Q: What does r²SCAN-D4//ωB97X-D3(BJ) give for the reactant complex of the gas-phase reaction HfCpCl3 + cyclo[NHSiH2NHSiH2] → Hf(cyclo[NSiH2NHSiH2])Cl3 + CpH (singlet; second reactant: a molecular model of a silazane ring of two Si; surface modeled: silicon nitride) (remark: not checked against measurements; a structure keeps a stray imaginary mode)?
A: The ΔH_298 with respect to the isolated reactants is -44.9 kJ mol⁻¹.

Q: What does r²SCAN-D4//ωB97X-D3(BJ) give for an intermediate in the addition reaction MoO2Cl2 + BH3 → MoH(O)(BH2O)Cl2 in the gas phase (singlet, with both the old and the new bonds) (remark: not checked against measurements)?
A: The ΔH_298 with respect to the isolated reactants is -89.9 kJ mol⁻¹.

Task: estimate the PW6B95-D3(BJ)//ωB97X-D3(BJ) result for the reactant complex of the gas-phase oxidative addition MoCp2 + SiH4 → MoH(SiH3)Cp2 (triplet) (remark: not checked against measurements).
Answer: ΔH_298 with respect to the isolated reactants -12.4 kJ mol⁻¹

Q: What does r²SCAN-D4//ωB97X-D3(BJ) give for the product complex of the gas-phase silylation Ru(dmpd)2 + SiH4 → Ru(SiH3)(dmpd) + Hdmpd (singlet; Hdmpd: 2,4-dimethyl-1,3-pentadiene, dmpd: 2,4-dimethylpentadienyl) (remark: not checked against measurements)?
A: The ΔH_298 with respect to the isolated reactants is -74.1 kJ mol⁻¹.

Task: estimate the PW6B95-D3(BJ)//ωB97X-D3(BJ) result for the reactant-side complex (gas-phase protolysis, SiF4 + N2H4 → SiF3NHNH2 + HF) (singlet) (remark: not checked against measurements).
Answer: ΔH_298 with respect to the isolated reactants -44.4 kJ mol⁻¹

Task: estimate the PBE0-D3(BJ)//ωB97X-D3(BJ) result for the reactant complex of the gas-phase reaction Hf(N(CH3)2)3Cp + cyclo[NHSiH2NHSiH2] → Hf(cyclo[NSiH2NHSiH2])(N(CH3)2)2Cp + HN(CH3)2 (singlet; second reactant: a molecular model of a silazane ring of two Si; surface modeled: silicon nitride) (remark: not checked against measurements; a structure keeps a stray imaginary mode).
Answer: ΔH_298 with respect to the isolated reactants -47.8 kJ mol⁻¹

Q: What does PBE0-D3(BJ)//ωB97X-D3(BJ) (ωB97X-V for some structures) give for the product complex of the gas-phase abstraction Ni(tmeda)Cl2 + OH → Ni(CH3N(CH3)CH2CHN(CH3)CH3)Cl2 + H2O (doublet; tmeda: tetramethylethylenediamine) (remark: not checked against measurements; spin-contaminated)?
A: The ΔH_298 with respect to the isolated reactants is -171.3 kJ mol⁻¹.

Task: estimate the PBE0-D3(BJ)//ωB97X-D3(BJ) result for the reactant complex of the gas-phase ligand exchange Rh(C2H4)2Cp + AlH3 → RhH(C2H4)2 + AlH2Cp (singlet) (remark: not checked against measurements).
Answer: ΔH_298 with respect to the isolated reactants -71.2 kJ mol⁻¹